Simulation summary

Q: What does PBEsol on HSE06 geometries give for the complex formed by Al-site Ca and a missing N atom (Ca$_{Al}$–V$_{N}$) in aluminum nitride (charge -1, spin 1/2, about C1 symmetry, nucleus: Al with 4 N at 1.89 to 1.91 Å, 3.02 Å from the atom with the most spin) (remark: the isotropic part lacks core polarization)?
A: The ²⁷Al isotropic hyperfine coupling constant is 14.4 MHz and the b(²⁷Al) = (A$_{∥}$ − A$_{iso}$)/2 is 1.20 MHz.